B2 CoFe (space group Pm-3m, cubic), (110)-plane biaxial strain: +3% by HSEsol -> near-Fermi-level density of states (DOS, window half-width ≈ 0.2 eV) 0.151 states/eV per atom, spin polarization near the Fermi level 54.07 %, max. atomic spin moment ms 3.313 Bohr magnetons [observed: unstrained CoFe (Pm-3m): ordered moment = 2.9 μB (for Fe, ordered alloy, neutron diffraction and magnetometer)]
YFeIrSi2 (space group I-4m2, tetragonal), (001)-plane biaxial strain: -1% by optB86b-vdW -> near-Fermi-level density of states (DOS, window half-width ≈ 0.2 eV) 0.471 states/eV per atom
TaFe4Au (space group F-43m) by PBEsol+SOC -> near-Fermi-level density of states (DOS, window half-width ≈ 0.2 eV) 0.632 states/eV per atom, max. atomic spin moment ms 1.683 Bohr magnetons, maximum magnitude of the site-projected orbital moment 0.034 Bohr magnetons
yttrium monocarbide (YC) (space group Cmcm, orthorhombic), keeping the YB lattice by HISS -> near-Fermi-level density of states (DOS, window half-width ≈ 0.2 eV) 0.412 states/eV per atom, mean magnitude of the group velocity on the Fermi surface 4.985 10⁵ m/s
Ru2O3 (space group C2/m), on the lattice of V2O3 by GGA-PBEsol -> near-Fermi-level density of states (DOS, window half-width ≈ 0.2 eV) 0.439 states/eV per atom
YHfFe2CGe2 (space group Cm, monoclinic), external pressure of 7.5 GPa by DFT-LDA -> near-Fermi-level density of states (DOS, window half-width ≈ 0.2 eV) 0.505 states/eV per atom
MgTiAg4 (space group Cmmm, orthorhombic) by vdW-DF-cx -> near-Fermi-level density of states (DOS, window half-width ≈ 0.2 eV) 0.491 states/eV per atom
TaWIr6 (space group P-6m2, hexagonal), (0001)-plane biaxial strain: +2% by HSE -> near-Fermi-level density of states (DOS, window half-width ≈ 0.2 eV) 0.299 states/eV per atom
MnPdN2 (space group I-42d, tetragonal), keeping the MnNiN2 lattice by GGA-PBEsol -> near-Fermi-level density of states (DOS, window half-width ≈ 0.2 eV) 0.558 states/eV per atom
RhPtNiGa (space group F-43m, cubic), (110) biaxial strain, ε∥ = +2.25%, ε⊥ = 0 by r²SCAN -> near-Fermi-level density of states (DOS, window half-width ≈ 0.2 eV) 0.799 states/eV per atom, mean magnitude of the group velocity on the Fermi surface 2.194 10⁵ m/s, spin polarization near the Fermi level -77.52 %, max. atomic spin moment ms 1.001 Bohr magnetons, element-resolved orbital moment for the most magnetic element 0.061 Bohr magnetons, strain-induced change in total energy 13.12 meV atom⁻¹
Pb2Se3 (space group R-3c, rhombohedral) by DFT-LDA -> near-Fermi-level density of states (DOS, window half-width ≈ 0.2 eV) 0.901 states/eV per atom
Hf2W2C3 (space group C2/m, monoclinic) by SG4 -> near-Fermi-level density of states (DOS, window half-width ≈ 0.2 eV) 0.406 states/eV per atom
SrRuSn3 (space group I4mm, tetragonal), keeping the SrNiSn3 lattice by r²SCAN -> near-Fermi-level density of states (DOS, window half-width ≈ 0.2 eV) 0.650 states/eV per atom
isoferroplatinum (FePt3), -0.8% [111] uniaxial strain by GGA-PBEsol (remark: not the ground state) -> near-Fermi-level density of states (DOS, window half-width ≈ 0.2 eV) 1.196 states/eV per atom, mean magnitude of the group velocity on the Fermi surface 3.052 10⁵ m/s, spin polarization near the Fermi level -42.78 %, max. atomic spin moment ms 3.192 Bohr magnetons, strain-induced change in total energy 0.946 meV atom⁻¹, uniaxial normal stress (compression negative) -2.604 GPa [observed: unstrained FePt3 (Cu3Au type, Pm-3m): ordered moment = 3.3 μB (for Fe, atomically ordered, neutron diffraction)]
Nb4Zn (space group Fmmm), on the lattice of Nb4Au by BEEF-vdW -> near-Fermi-level density of states (DOS, window half-width ≈ 0.2 eV) 0.977 states/eV per atom
Ag3In (space group I4/mmm, tetragonal), +1.6% [001] uniaxial strain by MS2 -> near-Fermi-level density of states (DOS, window half-width ≈ 0.2 eV) 0.300 states/eV per atom, mean magnitude of the group velocity on the Fermi surface 12.29 10⁵ m/s